Simulation summary

[r²SCAN] ScCoSr₂PO₃ (P4/nmm, tetragonal): bulk modulus B0 = 106 GPa